Computed values

## rutile TiO2 with 2 Ti replaced by Ga and 1 oxygen vacancy in a supercell of 8 formula units, most energetically favorable configuration examined, (001) film with +2% biaxial misfit strain, symmetry P1
DFT-LDA results
remark: not checked against measurements
total-energy difference (strained minus stress-free cell): 23.3 meV per formula unit
average in-plane stress (tensile positive): 5.8 GPa

## gas-phase reaction InH2(OMe) → InH3 + HCHO
transition-state theory on r²SCAN-D4//PBE0-D3(BJ) results
remark: not checked against measurements; the saddle lies below the separated products
log10 of the first-order rate coefficient at the high-pressure limit, in s⁻¹, at 200 °C: 0.2
log10 of the first-order rate coefficient at the high-pressure limit, in s⁻¹, at 300 °C: 2.5
log10 of the first-order rate coefficient at the high-pressure limit, in s⁻¹, at 400 °C: 4.1

## gas-phase reaction Si2H5⁻ → SiH3SiH + H⁻
ωB97M-V//ωB97X-D3(BJ) results
remark: not checked against measurements
energy of dissociation at 0 K: 4.03 eV

## Si(100)-p(2×2) (clean, buckled dimers), surface Si atom (bonded to 3 Si, and to F of the adsorbate; 0.4 Å below the adsorbate-free surface's top heavy atom) beside intact adsorbed TaF5, θ = 0.85 nm⁻²
PBEsol ΔSCF on r²SCAN+rVV10 geometries results
remark: its lab check passed, but had no case like this; partly dissociated, with a bond stretched by over 18%
binding energy E_b of the silicon 2p3/2 level with respect to the vacuum level of the surface without adsorbates (calibrated to one measured line): 105.34 eV
ΔE_B(Si 2p3/2) relative to the substrate line: 1.00 eV

## α-GaN, Cu-on-Ga substitution, charge +1, spin 3/2, about C3v symmetry, nucleus: Ga with 4 N at 1.94 to 1.95 Å, 5.51 Å from the atom with the most spin, mean of 3 alike
PBEsol on HSE06 geometries results
⁶⁹Ga nuclear quadrupole coupling eQV_zz/h: -1.21 MHz
Voronoi atomic spin population ρ: -0.001 electrons

## aqueous [TeCl2(OH)2(H2O)], square pyramidal, singlet
ωB97M-V/SMD//B3LYP-D4 with 12 explicit outer waters results
summed IAO partial charge of the outer waters: 0.14 e

## Cu in place of one Rh atom 2.2 Å below the stepped Rh(211) surface
rev-vdW-DF2 results
remark: this method missed its lab check on pure metals
formation energy of substitutional Cu on the Rh site (referenced to the elemental solids): 0.13 eV
impurity segregation energy, E(this site) − E(same site type 4.5 Å deep): -0.29 eV

## Sc-substituted wurtzite GaN (37.5% cation-site substitution), stress-free, Ga30Sc18N48 SQS supercell, one configuration, monodomain
HSE06 hybrid DFT results
remark: the same calculation in r2SCAN+rVV10 missed its lab check
piezoelectric tensor component d33: 13.6 pm/V
piezoelectric tensor component d31: -5.2 pm/V
piezoelectric tensor component d15: -2.9 pm/V
film piezoelectric modulus d33,f under substrate clamping, along c: 7.76 pm/V